Computed values

Calculations on Nb at the Σ11 (113)[1-10] symmetric tilt grain boundary in fcc Ir (one solute atom per 0.86 nm²) with r²SCAN (remark: this method missed its lab check) yield a segregation energy at the most stable site, relative to a substitutional site in bulk Ir (negative = favorable segregation) of -0.09 eV.

Calculations on interstitial Mo (Mo_i) diffusion in TiSi2 [Cmcm, No. 63] (lattice constants a < c < b) with r²SCAN (remark: not checked against measurements) yield a migration energy along [100] of 2.13 eV, a migration barrier within the (010) plane of 2.20 eV, an upper bound on the 3D migration barrier of 3.43 eV and a formation energy of the highest transition state for Mo migration, referenced to bulk Mo of 5.84 eV.

With PBEsol on HSE06 geometries, we obtain for the As–Ti complex (As_Si–Ti_Si) in 4H-SiC (4H polytype, charge 0, spin 1/2, on the hexagonal site of Si and the quasi-cubic site of Si, about Cs symmetry, nucleus: Si with 4 C at 1.84 to 1.91 Å, 3.0 Å from the atom with the most spin) a spin-up minus spin-down electron count in the atom's Voronoi cell of 0.012 electrons.

With r²SCAN on r²SCAN+rVV10 geometries, we obtain for a Cl atom (in Cl3Si; bonded to Si; one of 2 alike) of reacted SiCl4 (split into Cl3Si (on Hf and O) and Cl (on Hf)) on fluorinated monoclinic HfO2(001), with 7.6 bridging F per nm² (coverage 0.95 per nm²) (remark: one of several forms of this termination; the surface is metastable, as it has a lower form; other products may be lower) a ground-state q_Bader(Cl) of -0.71 e, a Q_Bader of Cl (final state, incl. core-hole charge) of 0.04 e and a number of electrons gained by the adsorbate on core-hole formation from Bader analysis, which overestimates the charge transfer of 0.15.